| crystal | space group | method | remark | mixing enthalpy with respect to Cmmm Mg<sub>3</sub>CdO<sub>4</sub> and Cmmm Ca<sub>3</sub>CdO<sub>4</sub> [meV atom⁻¹] |
|---|---|---|---|---|
| CaMg<sub>2</sub>CdO<sub>4</sub> | Cmmm, #65 | DFT-LDA | doubtful: it includes the strain energy of another functional's geometry | 103.8 |